When substitutional Zn on one Sc site 2.6 Å below the Sc-terminated ScSi(010) surface (axes c < a < b) is calculated with BEEF-vdW on rescaled rev-vdW-DF2 geometries (remark: the same calculation in rev-vdW-DF2 missed its lab check on pure metals), the substitutional energy of Zn at the Sc site (μ_Zn and μ_Sc from the pure solids) is 2.62 eV and the impurity segregation energy, E(this site) − E(same site type 4.8 Å deep) is 0.01 eV.
We ran rev-vdW-DF2 on Al(hfac) adsorbed on Al/Cu-terminated θ-CuAl2(101) (hfac: hexafluoroacetylacetonate) and found that its minimum adsorbate–surface Al–Cu distance is 2.42 Å, its nearest-neighbor distance from adsorbate Al to surface Al is 2.71 Å, its minimum adsorbate–surface C–Cu distance is 2.10 Å, its minimum adsorbate–surface O–Al distance is 1.86 Å, its max. Al-O bond length (adsorbate) is 1.85 Å and its max. O-C bond length (adsorbate) is 1.50 Å.
When the etch step *In + *OH + HBr(g) → *In-Br + H2O(g) (HBr turning OH into H2O) on bixbyite-phase In2O3(111) after hydroxylation, with 3.4 μ-OH per nm² (1.78 nm² cell) is calculated with HSE06-D3(BJ)//r²SCAN+rVV10 (remark: not checked against measurements), the reaction energy from separated reactants to separated products is -1.00 eV, the energy of reaction for the most favourable site examined, with reactants and products at infinite separation is -1.47 eV and the E(adsorbed products) − E(separated reactants) is -1.97 eV.
When RhAl (Pm-3m) (in tension along [100], other stresses relaxed) is calculated with r2SCAN (remark: past the first instability in r2SCAN), the Cauchy stress at 57.5% tensile strain is 44.7 GPa, the Cauchy stress at 60% tensile strain is 44.4 GPa and the Cauchy stress at 62.5% tensile strain is 43.8 GPa.
We ran r²SCAN ΔSCF on r²SCAN+rVV10 geometries on an Al atom (in C5H13AlO; bonded to 2 C and O, and to O of the surface) of reacted AlMe2(OiPr) (turned into C5H14AlO2 (with OH from the slab, on Si)) on (100) surface of Si0.5Ge0.5 with each dimer capped by OH at silicon and H at germanium, the groups alternating sides along the row (coverage 0.82 per nm²) (remark: not checked against measurements; one random arrangement of the alloy; other products may be lower) and found that its Al 2p3/2 CLS (ref. Al bonded to O and 2 C in gas-phase DMAI) is -1.79 eV, its initial-state part of the Al 2p3/2 shift (relative to Al bonded to O and 2 C in gaseous AlMe2(OiPr)) is -0.39 eV and its ΔEFS, final-state contribution to the Al 2p3/2 BE shift relative to Al bonded to O and 2 C in gaseous DMAI is -1.40 eV.
When solid FePb2(hfac)6 (molecular crystal, space group P-1, 1 formula unit per primitive cell, an ordered model of a disordered crystal) is calculated with rev-vdW-DF2 (remark: this method missed its lab check on differences between like compounds; this functional's sublimation energies depend on the pseudopotentials), the electronic energy change on sublimation (no vibrational terms) is 204.2 kJ/mol, the heat of sublimation at 298 K is 198.8 kJ/mol, the cohesive energy of the crystal relative to unrelaxed molecules is 237.6 kJ/mol and the energy of the gas-phase optimised molecule relative to the isolated molecule in its crystal conformation is -33.4 kJ/mol.
When the recoil ejection of AlF from the surface of non-crystalline Al2O3 with OH, rearranged, then with 5.4 fluorine per nm² replacing OH (kick along the outward normal to the group AlF as a whole, which has 2 Al-O and 2 Al-F bonds to the surface and whose Al lies 1.39 Å below the highest atom, 1.11 nm² cell at 0 K, one trajectory after a recoil of 12.31 eV) is calculated with r²SCAN molecular dynamics (remark: a learned potential made the glass), the potential energy gained by the system at time 103.99 fs is 6.89 eV and the potential energy gained by the system at time 139.99 fs is 7.14 eV.
We ran harmonic transition-state theory on RPBE//rev-vdW-DF2 on Al(CH3)3(ads) → Al(CH3)2(ads) + CH3(ads) on Al3Ti(110) (Al termination, I precoverage 6.4 nm⁻²) (1.4 nm² cell) (remark: the layer has a lower arrangement that the search missed; the layer rearranges into a higher form than its reference, and a lower one may exist; the reactant is unbound in this method, so this means little) and found that its lg(k_fwd/s⁻¹) at 200 °C is -4.1, its lg(k_fwd/s⁻¹) at 300 °C is -1.5 and its lg(k_fwd/s⁻¹) at 400 °C is 0.3.
When intact adsorbed SiH2 on Ru(0001), with a full layer of H in fcc hollows (coverage 0.99 per nm²) is calculated with r²SCAN on r²SCAN+rVV10 geometries (remark: a bond of the surface opens), the adsorbate-modified work function is 4.83 eV.
We ran BEEF-vdW on rev-vdW-DF2 geometries on an ordered monolayer of the alcohol C18H38O (R-OH → RO* + H*, R = octadecyl, H* on a surface anion) on pristine (110) surface of rutile SnO2 (2.33 molecules per nm², 1 per cell) (remark: this kind of calculation missed its lab check; sensitive to the slab's thickness; such changes were mostly too negative) and found that its coating-induced vacuum level shift without band bending is -1.18 eV.
When an O atom (bonded to 3 Ga at 1.84 to 2.08 Å) (the higher in coupling of 2 such) in a-In-Ga-O (cation ratio In:Ga = 1:5) (defect-free, quenched sample 8) is calculated with r2SCAN (remark: such values missed their lab check; a learned potential made the glass), the C_Q(¹⁷O) is 5.09 MHz and the quadrupolar asymmetry parameter ηQ is 0.31.
When a complex of a nitrogen-for-oxygen substitution and a hydrogen interstitial in A-lanthana (charge +1, spin 1/2, on the O site with 6 La at a mean 2.73 Å, about C1 symmetry, nucleus: H with 1 N at 1.03 Å and 3 La at 2.47 to 2.52 Å, part of the defect, 1.03 Å from the atom with the most spin) is calculated with HSE06 (remark: this charge is never the stable one), the ¹H principal hyperfine coupling constant (smallest in magnitude) is 3.90 MHz, the ¹H principal hyperfine coupling constant (intermediate in magnitude) is -51.1 MHz and the ¹H HFC Azz (principal value of largest magnitude) is -96.3 MHz.
We ran HSE06 at r²SCAN's lattice on a complex of carbon on the silicon site and an oxygen-for-carbon substitution in 3C-silicon carbide (F-43m) (3C polytype, charge +1, C3v symmetry, local vibrational mode: the highest of 2, mostly of atoms other than the defect's C and O, in a phonon gap) (remark: its lab check passed, but had no case like this) and found that its harmonic frequency ω is 727 cm-1.
We ran ωB97X-D3(BJ) on InCl3 + SiHCl → In(SiHCl2)Cl2 (insertion, gas phase) and found that its ΔS of reaction at 1 bar and 298 K is -154.2 J/(mol K) and its zero-point energy correction to the reaction enthalpy is 10.9 kJ/mol.
When gaseous Co(C2Me2)(CO)2(NO) (name: (2-butyne)dicarbonyl(nitrosyl)cobalt) is calculated with G0W0@ωB97X-D3(BJ)//ωB97X-D3(BJ) (remark: not checked against measurements; spin-contaminated), the IE of occupied level 13, numbered from the top with degenerate levels merged is 14.6 eV, the IE of occupied level 14, numbered from the top with degenerate levels merged is 14.6 eV, the IE of occupied level 15, numbered from the top with degenerate levels merged is 14.8 eV, the IE of occupied level 16, numbered from the top with degenerate levels merged is 14.9 eV, the IE of occupied level 17, numbered from the top with degenerate levels merged is 15.0 eV and the IE of occupied level 18, numbered from the top with degenerate levels merged is 15.1 eV.
When the reaction Hf(CH3O)(MeCp)2(CH3)(NH2)* → Hf(CH3O)(MeCp)2(CH3)* + NH2* on Hf/N-terminated HfN(100) is calculated with r²SCAN+rVV10//rev-vdW-DF2 (remark: this method puts whole depositions too far uphill), the surface reaction energy ΔE, each adsorbate in its own cell is -0.53 eV.
When a complex of a beryllium-for-gallium substitution and a beryllium-for-gallium substitution in wurtzite gallium(III) nitride (P6_3mc) (in its lowest form at each charge) is calculated with HSE06 (remark: the pair may not be bound; not checked against measurements), the (-1/-2) charge transition level above the VBM at -1.5% hydrostatic volume change is 1.185 eV, the (-1/-2) charge transition level above the VBM at +1.5% hydrostatic volume change is 1.282 eV, the CTL (-1/-2) referenced to the valence band edge, -2% in-plane biaxial strain on (001) is 1.164 eV, the CTL (-1/-2) referenced to the valence band edge, +2% in-plane biaxial strain on (001) is 1.120 eV, the (-1/-2) charge transition level above the VBM at -1% strain under uniaxial stress along [100], most favorable defect orientation is 1.189 eV and the (-1/-2) charge transition level above the VBM at +1% strain under uniaxial stress along [100], most favorable defect orientation is 1.202 eV.
We ran transition-state theory on HSE06-D3(BJ)//r²SCAN+rVV10 on the ligand transfer F* + BBr3 → Br* + BFBr2, which hands Br to a top Zn atom (originally bonded to 5 F) on ZnF2(110) (1.65 nm² cell) (remark: r2SCAN+rVV10 missed its lab check on barriers; a higher saddle may lie on the way; a lower path may exist; the products lie above the transition state) and found that its lg(k/s⁻¹) at 150 °C, reactant already adsorbed is 8.6, its lg(k/s⁻¹) at 250 °C, reactant already adsorbed is 9.5 and its lg(k/s⁻¹) at 350 °C, reactant already adsorbed is 10.1.
When F on O's site in amorphous In-Ga-Zn oxide (In:Ga:Zn = 4:2:3) is calculated with HSE06 (remark: a learned potential made the glass; not checked against measurements; a lower hop is often missed; one hop doesn't show how mobile it is), the site-to-site σ of the lowest single-hop barrier, F moving in charge state +1 is 0.37 eV.
When adsorbed NH3 → adsorbed NH2 + adsorbed H on Ir(111) bearing 2.5 Me-amd ligands per nm² (1.61 nm² cell, Me-amd: N,N'-dimethylacetamidinate) is calculated with harmonic transition-state theory on r²SCAN+rVV10//rev-vdW-DF2 (remark: the same calculation in rev-vdW-DF2 missed its lab check on clean surfaces' barriers; any barrier to entering the layer is left out), the log₁₀ of the reaction probability per gas-surface collision at 300 °C, without blocking by the layer is -3.8.
We ran r²SCAN+rVV10 on the band of the O-H stretch of OH bonded to Si (one mode per cell) at the reacting site before the step O-MoOCl3* + H → O-MoOCl2* + HCl (earlier: MoOCl4 binds at O-H and loses Cl as HCl) on α-cristobalite SiO2(101) with a single-silanol density of 4.9 nm⁻² (1.6 nm² cell) and found that its d_avg of the bonds involved in the stretching mode is 0.962 Å and its Cartesian interatomic force constant along the bond is 49.7 eV/Å².
We ran r²SCAN ΔSCF on r²SCAN+rVV10 geometries on a Ti atom (in C6H18N3Ti; bonded to 3 N, and to 3 O of the surface) of the adsorbed product of the step O-H* + Ti(NMe2)4 → O-Ti(NMe2)3* + HNMe2 on hydroxylated (010) face of beta-Ga2O3 bearing 5.8 terminal and 5.8 bridging OH groups per square nanometer (coverage 0.73 per nm²) (remark: its lab check passed, but had no case like this; its calibration, in a metal, may not carry over; the product may have lower forms; less sure for a transition metal in a compound) and found that its binding energy Eb of the titanium 2p3/2 level with respect to the vacuum level of the surface without adsorbates (calibrated to one measured line) is 461.62 eV.
We ran transition-state theory on rev-vdW-DF2//r²SCAN+rVV10 on the reaction Si-H* + GeBr4 → Si-GeBr3* + HBr (ligand exchange on a hydrogen-ended surface) on dimerized silicon (100)-(2×1) with one Si–H bond per dimer atom (1.18 nm² cell) (remark: not checked against measurements) and found that its log10 of the reaction rate per free site (s⁻¹) from the gas phase at 1 Torr and 100 °C is -11.3, its log10 of the reaction rate per free site (s⁻¹) from the gas phase at 1 Torr and 200 °C is -8.5, its log10 of the reaction rate per free site (s⁻¹) from the gas phase at 1 Torr and 300 °C is -6.7, its log10 of the reaction rate per free site (s⁻¹) from the gas phase at 1 Torr and 400 °C is -5.4, its lg(k/s⁻¹) for passage over the barrier from the adsorbed state at 100 °C is -4.2 and its lg(k/s⁻¹) for passage over the barrier from the adsorbed state at 200 °C is -0.5.
When the elementary step NH3* + I* → NH2* + HI* on Mo(111) is calculated with rev-vdW-DF2 (remark: not checked against measurements), the surface reaction energy ΔE, each adsorbate in its own cell is 1.74 eV.
We ran RPBE on a complex of substitutional phosphorus and an oxygen interstitial in diamond-cubic germanium (Fd-3m) (at the measured lattice, charge +1, Cs symmetry, local vibrational mode: the 3rd highest of 4) and found that its harmonic wavenumber for a supercell of 64 lattice sites with single-k-point sampling is 375 cm-1.
When a palladium-for-titanium substitution in rutile titania (P4_2/mnm) (net spin 0 μB at charge 0 and 1 μB at charge -1) is calculated with r2SCAN (remark: depends on the cell's size; such values missed their lab check), the Franck–Condon shift dFC in charge state 0, from the geometry of charge state -1 is 0.77 eV, the mean number of phonons emitted (Huang–Rhys factor) on relaxing in charge state 0 from the charge -1 geometry is 16, the ħΩ (charge 0, 0/-1 configuration coordinate) is 40 meV, the Franck–Condon shift dFC in charge state -1, from the geometry of charge state 0 is 0.69 eV, the mean number of phonons emitted (Huang–Rhys factor) on relaxing in charge state -1 from the charge 0 geometry is 14 and the ħΩ (charge -1, 0/-1 configuration coordinate) is 37 meV.
When a short-circuited Ru(0001)/wurtzite AlN(0001)/Ru(0001) capacitor (8 cation planes thick, hcp Ru strained to fit the film, abrupt single-domain model, with 1 N added for each outermost cation at its top interface, polarized away from the top interface) is calculated with RPBE on r²SCAN+rVV10 geometries (remark: not checked against measurements; sensitive to the k-mesh in the reference capacitor), the change in the top electron barrier on going from the stoichiometric to the off-stoichiometric interface is 0.24 eV.
We ran r²SCAN+rVV10 on a gadolinium-for-aluminum substitution in ordered In0.75Al0.25As (P-43m) (an ordered alloy) and found that its Bader charge on Gd for defect charge state q = 0 is 1.69 e.
When a complex of a calcium-for-hafnium substitution and a tungsten-for-hafnium substitution in monoclinic hafnia (P2_1/c) (charge -2, spin 1, about C1 symmetry, nucleus: W with 7 O at 1.97 to 2.21 Å, part of the defect and with the most spin) is calculated with DD-PBE0 on HSE06 geometries, the spin-up minus spin-down electron count in the atom's Voronoi cell is 1.481 electrons.
When parallel (P) GaSe-type AlS on HfS2, stacked AbC BccB from bottom to top (sites lettered from the bottom, anions in capitals, strained to a common lattice) is calculated with optB86b-vdW (remark: not checked against measurements), the E_VBM − E_vac (top side) is -6.287 eV and the E_CBM w.r.t. the vacuum above the top surface is -5.317 eV.
We ran r²SCAN+rVV10 on cubic rocksalt (B1) ZnO doped with yttrium on 8.33% of the cation sites, charge-balanced by vacancies on 4.17% of the cation sites (stress-free, one quasi-random Zn42Y4O48 cell) and found that its average volume per cation is 20.00 Å3.
We ran r2SCAN on a complex of substitutional aluminum and substitutional germanium in diamond (carbon) (in its lowest form at each charge) and found that its charge-state +1 relaxation volume, Fermi level pinned to the valence band edge is 17.8 Å3, its defect relaxation volume in charge state +1 at EF = E_CBM is 18.6 Å3, its change in formation energy per unit tensile biaxial strain in the (001) plane for charge state +1 with the Fermi level at the valence band maximum is -893 meV/%, its minimum ∂E_form/∂ε over orientations, uniaxial tension along [110] with lateral relaxation, charge state +1, Fermi level at Ev is -591 meV/% and its max. dE_f/dε over orientations (uniaxial stress ∥ [110], tensile ε > 0, q = +1, EF = E_VBM) is -290 meV/%.